First-principles data

Q: What does HSE06 hybrid DFT give for hexagonal Be5CN2 [P6_3mc]?
A: The enthalpy of formation is -0.75 eV per atom.

Task: estimate the r2SCAN+rVV10 result for monoclinic bismuth scandium selenide BiScSe3 [P2_1/m].
Answer: enthalpy of formation -1.17 eV per atom

Task: estimate the r2SCAN meta-GGA result for Re8CuAl5 [P4mm].
Answer: enthalpy of formation -0.27 eV per atom

Q: What does r2SCAN meta-GGA give for Li6MoO6 [R-3]?
A: The enthalpy of formation is -2.21 eV per atom.

Task: estimate the r2SCAN meta-GGA result for rhombohedral nickel beryllium boride Ni2Be3B [R-3m].
Answer: enthalpy of formation -0.29 eV per atom

Task: estimate the r2SCAN+U result for monoclinic FeZnCa2Si4O12 [C2].
Answer: enthalpy of formation -2.94 eV per atom

Q: What does r2SCAN meta-GGA give for ZnBe4Te5 [I-4]?
A: The enthalpy of formation is -0.48 eV per atom.

Q: What does r2SCAN meta-GGA give for triclinic Li2Ba3ZrP4O16 [P-1]?
A: The enthalpy of formation is -2.99 eV per atom.